DFT results

1. uncoated RuAl(110) substrate, ordered monolayer of the thiol C4H10S (R-SH → RS* + ½ H2, R = butyl), surface density 3.99 molecules per nm², 1 in each cell: BEEF-vdW on rev-vdW-DF2 geometries (remark: not checked against measurements; r2SCAN+rVV10's magnetism here may be an artefact) reaction energy per molecule relative to the uncoated surface and gas-phase molecules (negative = favorable) -2.03 eV, work function of the bare surface 4.91 eV
2. bare Ta(110), ordered monolayer of the alcohol C18H38O (R-OH → RO* + ½ H2, R = octadecyl), 3.72 molecules per nm², 2 per cell: rev-vdW-DF2 (remark: not checked against measurements) reaction energy per molecule relative to the uncoated surface and gas-phase molecules (negative = favorable) -3.68 eV, SAM formation energy per area vs the unfunctionalized surface and gas-phase precursor (favorable when negative) -13.7 eV/nm², work function of the bare surface 4.99 eV
3. bare Ni(111), ordered monolayer of the sulfonic acid C12H26O3S (R-SO3H → RSO3* + ½ H2, R = dodecyl), 4.81 molecules per nm², 1 per cell: r2SCAN+rVV10 on rev-vdW-DF2 geometries (remark: not checked against measurements) reaction energy per molecule relative to the uncoated surface and gas-phase molecules (negative = favorable) -2.36 eV, work function of the bare surface 5.02 eV
4. clean Rh(111), ordered monolayer of the alkyne C12H5F17 (R-C≡CH → RCC* + ½ H2, R = 1H,1H,2H,2H-perfluorodecyl), surface density 3.22 molecules per nm², 2 in each cell: rev-vdW-DF2 (remark: not checked against measurements) reaction energy per molecule relative to the uncoated surface and gas-phase molecules (negative = favorable) -2.68 eV, SAM formation energy per area vs the unfunctionalized surface and gas-phase precursor (favorable when negative) -8.6 eV/nm², work function of the bare surface 5.45 eV